Crystal & Space group & Case & Theory & Remark & Result \\
\hline
Cs$_2$AuMnBr$_6$ (100) surface & No. 139 & 11.6 Å thick layer & DFT-PBEsol & - & CBM depth below vacuum 5.14 eV \\
PtZnIn & No. 216 & - & DFT-PBEsol & - & second-order elastic constant C$_{44}$ 18.16 GPa; Hill-averaged Poisson ratio 0.430; longitudinal sound speed in the polycrystalline material 3.560 km s⁻¹; S-wave velocity of the polycrystalline material 1.251 km s⁻¹; Debye characteristic temperature from elastic data 157.7 K \\
CaY$_2$Cu$_6$ (10$\bar{1}$0) surface & No. 191 & 6.3 Å thick layer & DFT (r2SCAN) & - & specific surface energy 1.41 J/m^2 \\
B$_4$C & No. 8 & germanium on the carbon site (site 1 of 3), 1 out of 12 & PET-OMat-S (machine-learned potential) & - & energy of substitution 2.11 eV \\
SrLaIr4Ge4 & P4/mmm & neutral Ge vacancy (site 1 of 2), 30-atom cell, from the pure elements & DFT-PBEsol & - & formation energy 2.80 eV \\
YAsS4 & P-1 & - & rev-vdW-DF2 & - & volume 24.3 Å^3/atom \\
PdAuIn & R-3m & (11-20) surface, 4.4 Å film & hybrid DFT (HSE06) & - & workfunction 4.37 eV \\
Mn$_3$FeP$_2$ & No. 6 & chromium on the iron site, 1 out of 4 & DFT-PBEsol & doubtful: it relaxed to a cell whose proportions differ from the given one's by over 8% & electronic density of states near the Fermi level (within about 0.4 eV) 0.853 states/eV per atom; degree of spin polarisation around E$_F$ 1.97 %; total magnetization of the cell 0.933 Bohr magnetons; largest single-site spin moment (m$_{max}$) 2.334 Bohr magnetons \\